DFT results

Task: estimate the AM05 result for SnZnTe2 in P63mc, hexagonal.
Answer: volume 36.3 A^3/atom